Simulation summary

SrCaPbTiO$_6$ (space group I$\bar{4}$) / MACE-MPA-0 (machine-learned potential) / mixing energy relative to Sr$_2$PbTiO$_6$ and Ca$_2$PbTiO$_6$ in the I4/m structure: -1.849 meV per atom
rock-salt calcium selenide (110) (space group Fm$\bar{3}$m), 8.4 Å thin film / DFT (PBE) / E$_{surf}$: 0.75 J/m²
C40 niobium disilicide (0001) (space group P6$_4$22), 4.4 Å thin film / DFT-LDA / work function φ: 4.58 eV; vs measured: NbSi2 (P6222): work function = 4.19 eV (298 K)
B2 ZrRu, neutral zirconium-on-ruthenium antisite defect (Zr$_\text{Ru}$), simulation box of 32 atoms / DFT (PBEsol) / mean outward relaxation of the nearest neighbours around the defect: 0.052 Å / largest host-atom relaxation distance: 0.052 Å
CaGe$_2$Sn$_3$O$_6$ (space group Cm) / DFT (PBEsol) / m$_h$* (harmonic average over directions): 1.601 mₑ / frequency of the highest optical mode at Γ in the computed cell: 556.4 cm⁻¹
RuNi (space group P4/mmm), (101) surface, 6.4 Å film / BLYP / computed VBM–CBM gap: 0.00 eV
boron nitride (space group P$\bar{6}$m2), sheet, 2-layer slab / r2SCAN meta-GGA (remark: doubtful) / E$_{vac}$ − E$_{VBM}$: 6.09 eV
HfZrTi$_2$O$_8$ (100) (space group I$\bar{4}$m2), 10.2 Å thin film / HSE06 hybrid DFT / computed smallest direct gap: 4.614 eV